| Formula | Case | Method | Remark | ETS − EIS, with the adsorbed reactant as initial state [eV] |
|---|---|---|---|---|
| reaction chain-C6* → CCCCC* + C* on Al-terminated θ-CuAl2(001) | chain-C6: a chain of bare carbon atoms | rev-vdW-DF2 | this method missed its lab check; the surface itself rearranges | 1.47 |
| elementary step CHCHCHCHCH* + * → CHCHCHCCH* + H* on TaSi₂(101̄2) with Si termination | - | rev-vdW-DF2 | this method missed its lab check; the surface itself rearranges | 0.81 |